Calculated properties

Calculations on the V_Sn^{0} defect (site 3 of 4) in Sn7CdO8 (Pmm2) (relative to the pure elements, supercell of 32 atoms) with rVV10 yield a formation energy of 2.62 eV.